orthorhombic HfTa2NbC4 (#25) was studied in r²SCAN, where its ρ(300 K) equals 29 μΩ-cm.